LAK on r²SCAN geometries run on amorphous In-Ga-Zn oxide (In:Ga:Zn = 4:1:1), O atom (bonded to 2 In, 1 Ga and 1 Zn; 3.85 Å from the defect) at interstitial H (charge +1; as a hydroxyl; nearest metals In at 2.5 Å, In at 2.6 Å, In at 2.6 Å, In at 2.7 Å and Ga at 2.8 Å) (remark: such values missed their lab check; a learned potential made the glass) finished: C_Q(¹⁷O) = -3.21 MHz
LAK on r²SCAN geometries run on amorphous In-Zn mixed oxide with a molar In-to-Zn ratio of 2:1, O atom (neighbours Zn at 2.04 Å (which has 4 O), In at 2.12 Å (5 O), In at 2.31 Å (5 O); 2.66 Å from the defect) at interstitial H (charge -1; as H on metal; nearest metals In at 1.9 Å, In at 2.0 Å, In at 2.2 Å, In at 3.0 Å and Zn at 3.3 Å) (remark: such values missed their lab check; a learned potential made the glass; usually not the lowest form at this charge; includes a lasting rearrangement of the glass) finished: C_Q(¹⁷O) = -3.22 MHz, asymmetry parameter η of the electric field gradient tensor = 0.78
LAK on r²SCAN geometries run on amorphous Ga-Zn mixed oxide with a molar Ga-to-Zn ratio of 1:2, O atom (bonded to 1 Ga and 3 Zn; 2.83 Å from the defect) at an O vacancy holding two H (charge +2; as one H on metal and a hydroxyl; the missing O was bonded to 1 Ga and 3 Zn; nearest metals Ga at 1.7 Å, Zn at 2.1 Å, Zn at 2.3 Å, Zn at 2.9 Å and Ga at 3.4 Å) (remark: such values missed their lab check; a learned potential made the glass) finished: C_Q(¹⁷O) = 2.61 MHz
LAK on r²SCAN geometries run on amorphous In-Ga-Zn oxide (In:Ga:Zn = 5:1:6), O atom (bonded to 2 In and 2 Zn; 3.08 Å from the defect) at two interstitial H from a split H2 (charge 0; as one H on metal and a hydroxyl; the metals nearest to either H are Zn at 1.7 Å, Zn at 1.8 Å, In at 2.7 Å, Zn at 2.7 Å and Zn at 2.7 Å) (remark: such values missed their lab check; a learned potential made the glass) finished: C_Q(¹⁷O) = 3.75 MHz
LAK on r²SCAN geometries run on amorphous Ga-Zn mixed oxide with a molar Ga-to-Zn ratio of 1:1, O atom (bonded to 2 Ga and 1 Zn at 1.81 to 1.95 Å) (the lower in coupling of 2 such), defect-free, quenched sample 7 (remark: such values missed their lab check; a learned potential made the glass) finished: C_Q(¹⁷O) = 3.96 MHz
DFT (r2SCAN) run on In-Ga-Zn oxide (amorphous, 1:4:1 metal atomic ratio), O atom (bonded to 2 In and 1 Ga; 3.76 Å from the defect) at interstitial H (charge -1; as H on metal; nearest metals In at 1.8 Å, In at 3.0 Å, Ga at 3.1 Å, Ga at 3.2 Å and Ga at 3.2 Å) (remark: such values missed their lab check; a learned potential made the glass; usually not the lowest form at this charge; includes a lasting rearrangement of the glass) finished: C_Q(¹⁷O) = 4.41 MHz, asymmetry parameter η of the electric field gradient tensor = 0.65
HSE06 on r²SCAN geometries run on amorphous In-Ga-Zn oxide (In:Ga:Zn = 1:3:6), O atom (bonded to 1 Ga and 2 Zn; 3.50 Å from the defect) at an O vacancy (charge +2; the missing O was bonded to 1 Ga and 3 Zn; nearest metals Zn at 2.0 Å, Zn at 2.5 Å, Zn at 2.8 Å, Zn at 2.8 Å and Ga at 3.0 Å) (remark: such values missed their lab check; a learned potential made the glass; includes a lasting rearrangement of the glass) finished: C_Q(¹⁷O) = 5.97 MHz
HSE06 on r²SCAN geometries run on amorphous InGaZnO4 of low density (5.24 g/cm³), O atom (neighbours Ga at 1.84 Å (which has 4 O), Ga at 1.89 Å (4 O), Zn at 2.01 Å (5 O); 2.53 Å from the defect) at an O vacancy with one H 3.9 Å away (charge -1; as H on metal; the missing O was bonded to 2 In and 1 Ga; the metals nearest to the vacant site are In at 1.6 Å, In at 2.0 Å, In at 2.9 Å, In at 3.5 Å and Ga at 3.5 Å) (remark: such values missed their lab check; a learned potential made the glass; metals trap two of the electrons, and in HSE06 such forms are almost never as stable as charge +1) finished: C_Q(¹⁷O) = 4.83 MHz, asymmetry parameter η of the electric field gradient tensor = 0.43
LAK on r²SCAN geometries run on amorphous In-Zn oxide (In:Zn = 1:1), O atom (bonded to 3 In and 1 Zn; 3.68 Å from the defect) at interstitial H (charge -1; as a hydroxyl; nearest metals Zn at 2.4 Å, Zn at 2.5 Å, Zn at 2.8 Å, Zn at 2.8 Å and Zn at 2.8 Å) (remark: such values missed their lab check; a learned potential made the glass; it may ionize in a larger cell; metals trap two of the electrons, and in HSE06 such forms are almost never as stable as charge +1) finished: C_Q(¹⁷O) = -2.12 MHz
r²SCAN with semicore states run on amorphous Ga-Zn mixed oxide with a molar Ga-to-Zn ratio of 2:1, O atom (bonded to 2 Ga and 1 Zn at 1.81 to 1.91 Å), defect-free, quenched sample 7 (remark: such values missed their lab check; a learned potential made the glass) finished: C_Q(¹⁷O) = 5.43 MHz
LAK on r²SCAN geometries run on In-Ga-Zn oxide (amorphous, 4:2:3 metal atomic ratio), O atom (bonded to 1 In, 1 Ga and 1 Zn; 3.72 Å from the defect) at an O vacancy with one H 2.2 Å away (charge -1; as H on metal; the missing O was bonded to 1 In, 1 Ga and 2 Zn; the metals nearest to the vacant site are Zn at 1.4 Å, Ga at 1.5 Å, Zn at 2.0 Å, In at 2.4 Å and Zn at 3.4 Å) (remark: such values missed their lab check; a learned potential made the glass; it may ionize in a larger cell; metals trap two of the electrons, and in HSE06 such forms are almost never as stable as charge +1) finished: C_Q(¹⁷O) = 3.91 MHz
LAK on r²SCAN geometries run on amorphous In-Zn mixed oxide with a molar In-to-Zn ratio of 1:5, O atom (bonded to 1 In and 3 Zn; 3.55 Å from the defect) at an O vacancy holding one H (charge +1; as H on metal; the missing O was bonded to 2 In and 1 Zn; nearest metals Zn at 2.0 Å, In at 2.1 Å, In at 2.5 Å, Zn at 2.8 Å and Zn at 3.2 Å) (remark: such values missed their lab check; a learned potential made the glass) finished: C_Q(¹⁷O) = 1.14 MHz
HSE06 on r²SCAN geometries run on In-Ga-Zn oxide (amorphous, 3:2:1 metal atomic ratio), O atom (bonded to 2 In and 1 Ga; 3.58 Å from the defect) at an O vacancy (charge 0; the missing O was bonded to 1 In and 2 Ga; nearest metals Ga at 1.5 Å, Ga at 1.7 Å, In at 2.7 Å, Ga at 3.3 Å and Zn at 3.6 Å) (remark: such values missed their lab check; a learned potential made the glass) finished: C_Q(¹⁷O) = 4.54 MHz
HSE06 on r²SCAN geometries run on amorphous In-Ga-Zn oxide (In:Ga:Zn = 1:1:2), O atom (bonded to 1 Ga and 3 Zn; 2.54 Å from the defect) at an O vacancy with one H 3.4 Å away (charge -1; as H on metal; the missing O was bonded to 1 Ga and 3 Zn; the metals nearest to the vacant site are Zn at 1.5 Å, Ga at 1.6 Å, Zn at 2.8 Å, Zn at 3.3 Å and Zn at 3.4 Å) (remark: such values missed their lab check; a learned potential made the glass; metals trap two of the electrons, and in HSE06 such forms are almost never as stable as charge +1) finished: C_Q(¹⁷O) = 2.24 MHz
HSE06 on r²SCAN geometries run on amorphous Ga2O3 (a-Ga2O3), O atom (bonded to 3 Ga; 3.77 Å from the defect) at an O vacancy holding one H (charge -1; as H on metal; the missing O was bonded to 3 Ga; nearest metals Ga at 1.9 Å, Ga at 2.0 Å, Ga at 2.2 Å, Ga at 3.0 Å and Ga at 3.2 Å) (remark: such values missed their lab check; a learned potential made the glass; metals trap two of the electrons) finished: C_Q(¹⁷O) = 3.98 MHz
LAK on r²SCAN geometries run on amorphous In2O3 (a-In2O3), O atom (bonded to 4 In; 3.55 Å from the defect) at interstitial H (charge -1; as a hydroxyl; nearest metals In at 2.3 Å, In at 2.7 Å, In at 2.7 Å, In at 2.8 Å and In at 3.1 Å) (remark: such values missed their lab check; a learned potential made the glass; it may ionize in a larger cell; metals trap two of the electrons, and in HSE06 such forms are almost never as stable as charge +1; includes a lasting rearrangement of the glass) finished: C_Q(¹⁷O) = -2.25 MHz
HSE06 on r²SCAN geometries run on amorphous In-Ga mixed oxide with a molar In-to-Ga ratio of 1:2, O atom (bonded to 3 Ga; 3.10 Å from the defect) at interstitial H (charge -1; as H on metal; nearest metals In at 1.8 Å, Ga at 2.3 Å, Ga at 2.5 Å, In at 3.0 Å and In at 3.1 Å) (remark: such values missed their lab check; a learned potential made the glass; usually not the lowest form at this charge) finished: C_Q(¹⁷O) = 4.50 MHz
DFT (r2SCAN) run on amorphous In-Zn oxide (In:Zn = 1:3), O atom (bonded to 2 In and 1 Zn; 1.66 Å from the defect) at interstitial H (charge +1; as a hydroxyl; nearest metals Zn at 2.3 Å, Zn at 2.4 Å, In at 2.7 Å, Zn at 2.9 Å and Zn at 3.2 Å) (remark: such values missed their lab check; a learned potential made the glass; includes a lasting rearrangement of the glass) finished: C_Q(¹⁷O) = 2.70 MHz, asymmetry parameter η of the electric field gradient tensor = 0.52
HSE06 on r²SCAN geometries run on amorphous Ga-Zn mixed oxide with a molar Ga-to-Zn ratio of 5:1, O atom (bonded to 3 Ga and 1 Zn; to 2 Ga and 1 Zn without the defect; 2.71 Å from the defect) at an O vacancy (charge 0; the missing O was bonded to 3 Ga; nearest metals Ga at 1.6 Å, Ga at 1.6 Å, Ga at 2.9 Å, Zn at 3.7 Å and Ga at 3.7 Å) (remark: such values missed their lab check; a learned potential made the glass) finished: C_Q(¹⁷O) = -2.90 MHz
DFT (r2SCAN) run on amorphous In-Ga mixed oxide with a molar In-to-Ga ratio of 2:1, O atom (bonded to 4 In; 2.41 Å from the defect) at interstitial H (charge +1; as a hydroxyl; nearest metals Ga at 2.2 Å, Ga at 2.5 Å, In at 2.7 Å, In at 2.8 Å and Ga at 2.8 Å) (remark: such values missed their lab check; a learned potential made the glass) finished: C_Q(¹⁷O) = 2.61 MHz, asymmetry parameter η of the electric field gradient tensor = 0.43
LAK on r²SCAN geometries run on amorphous In-Zn mixed oxide with a molar In-to-Zn ratio of 5:1, O atom (bonded to 4 In; 2.94 Å from the defect) at interstitial H (charge -1; as H on metal; nearest metals In at 1.8 Å, In at 1.9 Å, In at 2.1 Å, Zn at 3.1 Å and In at 3.4 Å) (remark: such values missed their lab check; a learned potential made the glass; the structure isn't a minimum in HSE06; usually not the lowest form at this charge; the sign means little, as η is near 1) finished: C_Q(¹⁷O) = 2.47 MHz
HSE06 on r²SCAN geometries run on amorphous In-Ga-Zn oxide (In:Ga:Zn = 10:1:1), O atom (bonded to 3 In and 1 Zn; 3.21 Å from the defect) at an O vacancy (charge 0; the missing O was bonded to 3 In and 1 Zn; nearest metals In at 2.1 Å, In at 2.1 Å, Zn at 2.6 Å, In at 2.9 Å and Zn at 3.7 Å) (remark: such values missed their lab check; a learned potential made the glass) finished: C_Q(¹⁷O) = 3.28 MHz
LAK on r²SCAN geometries run on amorphous In-Ga mixed oxide with a molar In-to-Ga ratio of 3:1, O atom (bonded to 3 In at 2.06 to 2.13 Å), defect-free, quenched sample 6 (remark: such values missed their lab check; a learned potential made the glass) finished: C_Q(¹⁷O) = 4.25 MHz
DFT (r2SCAN) run on In-Ga-Zn oxide (amorphous, 1:1:4 metal atomic ratio), O atom (bonded to 1 In, 1 Ga and 1 Zn; 3.11 Å from the defect) at interstitial H (charge -1; as H on metal; nearest metals Zn at 1.6 Å, Zn at 1.7 Å, Ga at 3.0 Å, Ga at 3.1 Å and Zn at 3.6 Å) (remark: such values missed their lab check; a learned potential made the glass; usually not the lowest form at this charge) finished: C_Q(¹⁷O) = 5.70 MHz, asymmetry parameter η of the electric field gradient tensor = 0.52
r²SCAN with semicore states run on In-Ga-Zn oxide (amorphous, 2:3:1 metal atomic ratio), O atom (bonded to 1 In, 1 Ga and 2 Zn at 1.96 to 2.12 Å), defect-free, quenched sample 3 (remark: such values missed their lab check; a learned potential made the glass) finished: C_Q(¹⁷O) = -0.94 MHz
HSE06 on r²SCAN geometries run on amorphous Ga-Zn mixed oxide with a molar Ga-to-Zn ratio of 1:5, O atom (bonded to 4 Zn; 2.93 Å from the defect) at an O vacancy holding two H (charge 0; as two H on metals; the missing O was bonded to 4 Zn; nearest metals Zn at 1.6 Å, Zn at 2.1 Å, Zn at 2.1 Å, Zn at 2.7 Å and Zn at 3.5 Å) (remark: such values missed their lab check; a learned potential made the glass; includes a lasting rearrangement of the glass) finished: C_Q(¹⁷O) = -2.27 MHz
LAK on r²SCAN geometries run on amorphous In-Ga mixed oxide with a molar In-to-Ga ratio of 1:1, O atom (bonded to 2 In and 2 Ga at 1.97 to 2.21 Å), defect-free, quenched sample 6 (remark: such values missed their lab check; a learned potential made the glass) finished: C_Q(¹⁷O) = 1.73 MHz
DFT (r2SCAN) run on amorphous In-Ga-Zn oxide (In:Ga:Zn = 1:2:1), O atom (bonded to 1 In, 1 Ga and 2 Zn; 2.76 Å from the defect) at an O vacancy holding one H (charge +1; as H on metal; the missing O was bonded to 2 In and 1 Ga; nearest metals Ga at 1.9 Å, In at 2.3 Å, In at 2.3 Å, Zn at 3.0 Å and In at 3.7 Å) (remark: such values missed their lab check; a learned potential made the glass) finished: C_Q(¹⁷O) = 3.73 MHz, asymmetry parameter η of the electric field gradient tensor = 0.25
r²SCAN with semicore states run on In-Ga-Zn oxide (amorphous, 3:1:1 metal atomic ratio), O atom (bonded to 3 In and 1 Zn at 1.96 to 2.18 Å), defect-free, quenched sample 7 (remark: such values missed their lab check; a learned potential made the glass) finished: C_Q(¹⁷O) = 1.44 MHz
HSE06 on r²SCAN geometries run on In-Ga-Zn oxide (amorphous, 2:1:3 metal atomic ratio), O atom (bonded to 1 In and 3 Zn; 3.58 Å from the defect) at interstitial H (charge +1; as a hydroxyl; nearest metals Zn at 2.4 Å, Zn at 2.5 Å, Zn at 2.6 Å, Ga at 2.9 Å and Zn at 3.2 Å) (remark: such values missed their lab check; a learned potential made the glass; includes a lasting rearrangement of the glass) finished: C_Q(¹⁷O) = -1.83 MHz
DFT (r2SCAN) run on In-Ga-Zn oxide (amorphous, 5:1:3 metal atomic ratio), O atom (bonded to 2 In and 2 Zn; 3.41 Å from the defect) at an O vacancy (charge +2; the missing O was bonded to 2 In and 2 Zn; nearest metals Zn at 1.8 Å, Zn at 2.0 Å, In at 2.4 Å, In at 2.4 Å and Ga at 3.1 Å) (remark: such values missed their lab check; a learned potential made the glass; includes a lasting rearrangement of the glass) finished: C_Q(¹⁷O) = -2.16 MHz, asymmetry parameter η of the electric field gradient tensor = 0.78